We ran r²SCAN+rVV10 on an unsupported (101) nanosheet comprising 6 cationic layers of t-HfO<sub>2</sub> (P42/nmc) (indexed on a 3.6 × 3.6 × 5.2 Å cell, 1×2 cell, bare) (remark: not checked against measurements; it may have no barrier to the lower form; only metastable) and found that its mean nearest-neighbor cation–anion distance in cation layer 1 from the surface (two-face average) is 2.126 angstrom, its mean nearest-neighbor cation–anion distance in cation layer 2 from the surface (two-face average) is 2.140 angstrom and its mean nearest-neighbor cation–anion distance in cation layer 3 from the surface (two-face average) is 2.143 angstrom.